First-principles data

With B3LYP-D4/C-PCM with 12 explicit outer waters, we obtain for [NbO(NH2OH)(OH)3(H2O)] dissolved in water (octahedral, singlet, ligand bound by 1 O on N, protonated at amine N; ligand, in any protonation state: hydroxylamine) a mean bond length from Nb to the ligand's O on N of 2.189 Å, a ⟨r(Nb–O_oxo)⟩ of 1.764 Å, a mean Nb–OH bond distance of 1.979 Å, an average Nb–OH₂ bond length of 2.381 Å, a number of hydrogen bonds accepted from the solute by outer-shell water molecules of 5 and a number of H-bonds accepted by the solute from the outer waters of 6.